Calculated properties

At the DFT (PBEsol) level, Li2Be2PSb [P4mm] (on the lattice of Li2Be2PAs) (remark: doubtful) shows a static relative permittivity of 14.7. According to WC, BaLa [Cmmm] has a N(E) within ~0.2 eV of EF of 1.641 states/eV per atom, a Fermi-surface average of vF of 2.655 10⁵ m/s, a ħω_p (directional average) of 3.689 eV and a directionally averaged resistivity–mean free path product of 14.29 10⁻¹⁶ Ω m². At the r2SCAN+D3(BJ) level, Lu2PbI2 (lutetium lead iodide) [R-3m] shows a formation enthalpy of -1.25 eV/atom. At the r2SCAN meta-GGA level, KLiPdF6 (potassium lithium palladium fluoride) [P312] shows a crystallographic density Dx of 3.261 g/cm³, an average nearest-neighbor distance ⟨dNN⟩ of 2.010 Å, an a-axis length of 5.184 Å, a unit cell dimension c of 5.830 Å and an average distance from the K site to its 6 nearest neighbors of 2.629 Å. According to PET-MAD-S 1.6 (machine-learned potential), BAl3PSb3 [R3m] has an elastic constant C44 of 30.18 GPa, a polycrystalline Poisson's ratio ν (Hill average) of 0.355, an empirically predicted hardness HV of 2.856 GPa, a longitudinal sound velocity vl (polycrystalline) of 4.554 km s⁻¹, a transverse acoustic velocity vT in polycrystalline form of 2.161 km s⁻¹ and a Debye temperature from elastic constants of 247.5 K. At the SevenNet-l3i5 (machine-learned potential) level, the Nb-Rh compound Nb4Rh [I4/m] shows an elastic constant C44 of 32.82 GPa, a polycrystalline Poisson's ratio ν (Hill average) of 0.419, a longitudinal sound velocity vl (polycrystalline) of 4.976 km s⁻¹, a transverse acoustic velocity vT in polycrystalline form of 1.861 km s⁻¹ and a Debye temperature from elastic constants of 241.0 K. At the HSE06+BSE level, titanium orthosilicate (TiSiO4) [I41/a] shows a binding energy of the first direct exciton of 0.630 eV, a first bright exciton energy EX of 3.591 eV and a refractive index n at 589 nm with electron-hole interaction of 2.396. At the HSE06 hybrid DFT level, the Pt-Sn compound Pt3Sn [P63/mmc] shows a calculated energy gap of 0.00 eV.